Computed values

According to PBE+rVV10L, LaNbO4 in Pmn21 (remark: doubtful) has an orientationally averaged effective hole mass (harmonic average) of 3.166 m0. According to DFT-LDA, monoclinic HfO6SiZr in P2 (uniaxial strain ε = +1.5% along [010]) (remark: doubtful) has an orientationally averaged effective hole mass (harmonic average) of 2.286 m0. At the DFT (PBEsol) level, trigonal AlAs3Ga2 in P3m1 shows an orientationally averaged effective hole mass (harmonic average) of 0.125 m0. At the DFT-LDA level, monoclinic Cs2PbSe3 in C2/m (lattice parameters set to Cs2SnSe3 values) (remark: doubtful) shows an orientationally averaged effective hole mass (harmonic average) of 0.422 m0. At the PBE+D3 level, rhombohedral BrKO3 in R3m (-3% (0001) biaxial strain) shows an orientationally averaged effective hole mass (harmonic average) of 1.301 m0, a ΔE vs. the undeformed cell of 5.089 meV/atom and a mean in-plane stress (negative in compression) of -1.508 GPa. According to DFT-LDA, cubic sodium tantalum oxide (at 8 gigapascals) (remark: doubtful) has an orientationally averaged effective hole mass (harmonic average) of 1.553 m0. According to DFT (r2SCAN), tetragonal ordered Ge0.5Si0.5O2 in I-4 (-1.2% (110) biaxial strain) (remark: doubtful) has an orientationally averaged effective hole mass (harmonic average) of 4.337 m0. At the DFT (r2SCAN) level, trigonal MgPbSe2 in P3m1 (at 2 gigapascals) shows an orientationally averaged effective hole mass (harmonic average) of 0.526 m0. According to DFT (PBE), MgSe in P63mc (+2.4% shear strain between [11-20] and [1-100]) has an orientationally averaged effective hole mass (harmonic average) of 0.785 m0, a ΔE vs. the undeformed cell of 0.821 meV/atom and a shear stress σ_s of 0.412 GPa. According to vdW-DF-cx, hexagonal scandium mononitride (ScN) in P63/mmc (strained +1.12% in shear between [0001] and [1-100]) has an orientationally averaged effective hole mass (harmonic average) of 0.333 m0, a ΔE vs. the undeformed cell of 0.673 meV/atom and a shear stress σ_s of 1.457 GPa. At the DFT (r2SCAN) level, hexagonal ordered W0.5Mo0.5S2 in P-6m2 (+1.2% (0001) biaxial strain) shows an orientationally averaged effective hole mass (harmonic average) of 0.604 m0. At the DFT (PBEsol) level, KLaHf2O6 in Amm2 shows an orientationally averaged effective hole mass (harmonic average) of 1.332 m0. According to DFT (r2SCAN), rhombohedral ordered MgIn0.5Ga1.5O4 in R-3m (+1.6% biaxial (0001) strain at constant perpendicular cell length) (remark: doubtful) has an orientationally averaged effective hole mass (harmonic average) of 1.611 m0. According to DFT (PBE), monoclinic Al4BGaN6 in Cm (at 9 gigapascals) has an orientationally averaged effective hole mass (harmonic average) of 0.838 m0. At the PBE+D3(BJ) level, CdZnP2S6 in C2 (+1% biaxial strain in the (001) plane) (remark: doubtful) shows an orientationally averaged effective hole mass (harmonic average) of 0.864 m0. According to DFT (PBE), tetragonal GeSc2Se2Te2 in I-4m2 (remark: doubtful) has an orientationally averaged effective hole mass (harmonic average) of 0.285 m0.